First-principles data

| Crystal | Space group | Case | Functional | Electron affinity [eV] |
|---|---|---|---|---|
| CaC4O4 | I41/amd | (110) surface, 9.7 Å film | DFT-r2SCAN | 3.36 |
| MgHg2Zn2Se5(100) slab | I-4m2 | 8.3-Å-thick slab | HISS | 4.05 |